According to DFT (r2SCAN), the (0001) surface of ZrTi3 (P63/mmc) has a surface energy γ of 2.02 J m⁻². According to DFT (r2SCAN), a HfNb₂Mo(210) slab (F4̄3m) has a surface energy γ of 2.31 J m⁻². At the DFT (r2SCAN) level, an Ag₂CdSnTe₃S(010) slab (P1) shows a surface energy γ of 0.27 J m⁻². At the DFT (r2SCAN) level, a Ti₃GaO(001) slab (Cmcm) shows a surface energy γ of 2.05 J m⁻². According to DFT (r2SCAN), the (210) surface of Ni2GeP (Pbcm) (no spin) has a surface energy γ of 1.30 J m⁻². According to DFT (r2SCAN), the (210) surface of NaPF6 (Fm-3m) has a surface energy γ of 0.20 J m⁻². According to r2SCAN+rVV10, a Chevrel phase CeMo₆S₈(011̄2) slab has a surface energy γ of 0.95 J m⁻². At the DFT (r2SCAN) level, a La₂Co₃(010) slab (Cmce) shows a surface energy γ of 0.53 J m⁻².